First-principles data

With LDA, we obtain for titanium diselenide (R-3m) an electronic DOS in a window of about ±0.2 eV centered on the Fermi energy of 0.317 states/eV per atom and an average v_F of 3.692 10⁵ m/s.